TS3, acid (H₃O⁺) hydrolysis of the Si-O bond of Si(OH)₂F-OSi(OH)₃ (SiO₂ cluster), aq., 4 further explicit waters, etchant at 1 mol/L, associative path; at this point: H transfer by ωB97M-V/SMD//B3LYP-D4 => Si-O Wiberg bond order (bond to the leaving group) 0.41, intrinsic atomic orbital charge on the central Si 1.93 e, intrinsic atomic orbital charge on the leaving O -0.93 e
transition state 1 in the aqueous-phase Si–O scission of the SiGe model cluster SiH₂(GeH₃)-OH by HF, 3 further explicit waters, etchant at 1 mol/L, associative path; at this point: Si-F forms and 2 H transfers by ωB97M-V/SMD//B3LYP-D4 => Si-O Wiberg bond order (bond to the leaving group) 0.55, intrinsic atomic orbital charge on the central Si 0.94 e, intrinsic atomic orbital charge on the leaving O -0.92 e, Si-F Wiberg bond order (forming bond) 0.31
the first transition state in the aqueous cleavage of the Si-O bond of Si(OSi(OH)3)F2-OSi(OH)3 (a cluster model of SiO2) by HF2⁻, 3 further explicit waters, etchant at 1 mol/L, associative path; at this point: Si-F forms by ωB97M-V/SMD//B3LYP-D4 => Si-O Wiberg bond order (bond to the leaving group) 0.74, intrinsic atomic orbital charge on the central Si 2.04 e, intrinsic atomic orbital charge on the leaving O -1.02 e, Si-F Wiberg bond order (forming bond) 0.19